{"formula": "the aqueous cleavage of the Si-O bond of Si(CH2SiH3)(OH)2-OSiH3 (a cluster model of a low-k film or a silane's monolayer) by water (helped by H3PO4)", "case": "3 further explicit waters, etchant at 1 mol/L, associative path", "xc": "ωB97M-V/SMD//B3LYP-D4", "remark": "this method missed its lab check", "reactant complex (RC) electronic energy relative to infinitely separated reactants [kJ/mol]": -45.9, "electronic energy of TS1 (Si–O bond formation and 3 H transfers) relative to the separated reactants [kJ/mol]": 25.4, "relative electronic energy of the adduct intermediate (separated reactants set to zero) [kJ/mol]": 21.7, "ΔE(TS2, Si–O cleavage + H transfer) vs. separated reactants [kJ/mol]": 22.5, "ΔE_elec of the product complex vs. separated reactants [kJ/mol]": -34.6}
{"formula": "aqueous Si–Ge hydrolysis (cluster: SiH3-GeH3, model for: SiGe, reagent: H2O, assisting species: NH3)", "case": "reactants plus 3 explicit H2O, etchant conc. 1 M, direct non-adduct route", "xc": "ωB97M-V/SMD//B3LYP-D4", "remark": "this method missed its lab check", "reactant complex (RC) electronic energy relative to infinitely separated reactants [kJ/mol]": -21.7, "electronic energy of the first transition state relative to the separated reactants (Si-O forms, Si-Ge breaks and H transfer) [kJ/mol]": 37.2, "electronic energy of the intermediate (bond cleaved, new group on the center) relative to the separated reactants [kJ/mol]": -13.9, "ΔE(TS2, H transfer) relative to separated reactants [kJ/mol]": 5.4, "ΔE_elec of the product complex vs. separated reactants [kJ/mol]": -80.8}
{"formula": "aqueous oxidation of the Si-As bond of SiF3-AsH2 (a cluster model of arsenic-doped silicon) by peracetic acid", "case": "stepwise oxidative pathway, 1 M etchant, 3 added explicit waters", "xc": "ωB97M-V/SMD//B3LYP-D4", "remark": "this method missed its lab check", "reactant complex (RC) electronic energy relative to infinitely separated reactants [kJ/mol]": -24.7, "electronic energy of TS1 (Si–O bond formation and H transfer) relative to the separated reactants [kJ/mol]": -15.4, "relative electronic energy of the adduct intermediate (separated reactants set to zero) [kJ/mol]": -32.1, "ΔE_TS2 vs. isolated reactants, As-O formation + Si-As scission + O-O scission + H transfer [kJ/mol]": 9.2, "ΔE_elec of the product complex vs. separated reactants [kJ/mol]": -448.0}
{"formula": "Ti(OH)3-NH2 + H3PO4 reaction in water (Ti–N cleavage, cluster model of an oxidized Ti nitride surface)", "case": "microsolvated by 3 extra waters, 1 mol/L etchant, metal binds the entering ligand first", "xc": "ωB97M-V/SMD//B3LYP-D4", "remark": "this method missed its lab check; includes the metal's uptake of water; the metal may hold too few waters", "reactant complex (RC) electronic energy relative to infinitely separated reactants [kJ/mol]": -105.1, "E_el(intermediate) − E_el(separated reactants) with the bond intact and a new non-H2O ligand on the metal [kJ/mol]": -124.7, "ΔE(TS2, Ti–N cleavage + H transfer) vs. separated reactants [kJ/mol]": -77.5, "ΔE_elec of the product complex vs. separated reactants [kJ/mol]": -135.6}
{"formula": "reaction of the NH2O⁻ ion with GeH(SiH3)2-H (a cluster model of SiGe) in water that breaks the Ge-H bond", "case": "reactants plus 3 explicit H2O, etchant conc. 1 M, direct non-adduct route", "xc": "ωB97M-V/SMD//B3LYP-D4", "remark": "this method missed its lab check", "reactant complex (RC) electronic energy relative to infinitely separated reactants [kJ/mol]": -26.5, "E_rel(TS) vs. separated reactants, Ge-O forming, Ge-H breaking, 2 H transferred [kJ/mol]": 79.0, "ΔE_elec of the product complex vs. separated reactants [kJ/mol]": -8.5}
{"formula": "the aqueous cleavage of the Si-Ge bond of SiH(GeH3)(SiH3)-GeH3 (a cluster model of SiGe) by OH⁻", "case": "3 further explicit waters, etchant at 1 mol/L, associative path", "xc": "ωB97M-V/SMD//B3LYP-D4", "remark": "this method missed its lab check", "reactant complex (RC) electronic energy relative to infinitely separated reactants [kJ/mol]": -21.8, "electronic energy of TS1 (Si–O bond formation) relative to the isolated reactants [kJ/mol]": -15.6, "electronic energy of the first intermediate (adduct) relative to the separated reactants [kJ/mol]": -41.2, "INT2 electronic energy relative to infinitely separated reactants (bond broken, new substituent on the central atom) [kJ/mol]": -39.1, "relative electronic energy of TS3 (H transfer, separated reactants set to zero) [kJ/mol]": -15.7, "ΔE_elec of the product complex vs. separated reactants [kJ/mol]": -100.7}
{"formula": "the aqueous cleavage of the Hf-O bond of Hf(OH)F2-OHf(OH)3 (a cluster model of HfO2) by HF with H3O⁺", "case": "3 further explicit waters, etchant at 1 mol/L, its parts already together, a path on which the metal first binds the new group", "xc": "ωB97M-V/SMD//B3LYP-D4", "remark": "this method missed its lab check; includes the metal's uptake of water; the metal may hold too few waters; forms with a further bridge, which can be much lower, were left out", "reactant complex (RC) electronic energy relative to infinitely separated reactants [kJ/mol]": -251.7, "electronic energy ΔE of intermediate 1 (bond unbroken, new ligand other than H₂O on the metal centre) with respect to the free reactants [kJ/mol]": -288.8, "ΔE_elec of transition state TS2 (2-fold H transfer) vs. separated reactants [kJ/mol]": -237.1, "electronic energy ΔE of intermediate 2 measured from the isolated reactants, with the bond retained and a new non-aqua ligand on the metal [kJ/mol]": -294.0, "third-step (Hf–O bond scission) transition-state electronic energy relative to the reactants at infinite separation [kJ/mol]": -236.2, "ΔE_elec of the product complex vs. separated reactants [kJ/mol]": -265.3}
{"formula": "OH⁻-driven cleavage of the Si-O linkage of Si(OH)2F-OH in water", "case": "associative pathway, 3 additional explicit waters, etchant concentration 1 mol/L", "xc": "ωB97M-V/SMD//B3LYP-D4", "remark": "this method missed its lab check", "reactant complex (RC) electronic energy relative to infinitely separated reactants [kJ/mol]": -98.7, "electronic energy of TS1 (Si–O bond formation) relative to the isolated reactants [kJ/mol]": -53.3, "relative electronic energy of the adduct intermediate (separated reactants set to zero) [kJ/mol]": -107.1, "relative electronic energy of TS2 (Si–O scission with 2 H transfers, separated reactants = 0) [kJ/mol]": -52.5, "ΔE_elec of the product complex vs. separated reactants [kJ/mol]": -98.3}
{"formula": "breaking of the Si–O bond in the SiO2 model compound Si(OSiH3)(OH)2-OH by the HO2⁻ ion (its O–O bond remaining unbroken) under aqueous conditions", "case": "associative pathway, 3 additional explicit waters, etchant concentration 1 mol/L", "xc": "ωB97M-V/SMD//B3LYP-D4", "remark": "this method missed its lab check", "reactant complex (RC) electronic energy relative to infinitely separated reactants [kJ/mol]": -82.7, "electronic energy of TS1 (Si–O bond formation) relative to the isolated reactants [kJ/mol]": -52.0, "relative electronic energy of the adduct intermediate (separated reactants set to zero) [kJ/mol]": -72.9, "ΔE(TS2, Si–O cleavage + H transfer) vs. separated reactants [kJ/mol]": -20.8, "ΔE_elec of the product complex vs. separated reactants [kJ/mol]": -59.9}
{"formula": "the aqueous cleavage of the V-O bond of VO(OH)2-OVO(OH)2 (a cluster model of V2O5) by HF", "case": "3 further explicit waters, etchant at 1 mol/L, a path on which the metal first binds the new group", "xc": "ωB97M-V/SMD//B3LYP-D4", "remark": "this method missed its lab check; includes the metal's uptake of water; the metal may hold too few waters; forms with a further bridge, which can be much lower, were left out", "reactant complex (RC) electronic energy relative to infinitely separated reactants [kJ/mol]": -28.0, "electronic energy ΔE of intermediate 1 (bond unbroken, new ligand other than H₂O on the metal centre) with respect to the free reactants [kJ/mol]": -69.0, "ΔE(TS2, H transfer) relative to separated reactants [kJ/mol]": -30.7, "electronic energy ΔE of intermediate 2 measured from the isolated reactants, with the bond retained and a new non-aqua ligand on the metal [kJ/mol]": -54.6, "third-step (V–O bond scission) transition-state electronic energy relative to the reactants at infinite separation [kJ/mol]": -28.6}